First-principles data

Formula & Space group & Case & Method & Remark & Result \\
\hline
GaAuS3 & Cc & - & HSE06@PBE & - & computed band gap 2.07 eV \\
orthorhombic LaTaO4 & - & phosphorus incorporated on the oxygen sublattice (site 3 of 4), 1 in 16 & GGA-PBE & - & substitutional energy 6.88 eV \\
NaSrAs & P-62m & neutral arsenic vacancy (next to 6 Na and 3 Sr), 27-atom cell, from the pure elements & MACE-MPA-0 (machine-learned potential) & - & defect formation energy 3.23 eV \\
PdNiSi(10-10) surface & P-62m & 15.9 Å film & r2SCAN meta-GGA & - & DOS within ~0.2 eV of EF 0.287 states/eV per atom \\
Zr2GeSiO8 & Pm & - & vdW-DF2 & - & V/N 11.6 Å3/atom \\
Cd2SSe(11-20) surface & P3m1 & 6.3 Å film & GGA-PBEsol & - & EA 4.06 eV \\
α-cristobalite-like CO2(100) surface & - & 9.9 Å film & PBE0@PBE & - & ionization potential 9.81 eV \\
Si5C3Ge2(100) surface & C2 & 7.6 Å film & GGA-PBEsol & doubtful: the cells may differ in a second way, such as a distortion that only some of them made, so their differences needn't come from the stated change & specific surface energy 1.66 J/m2 \\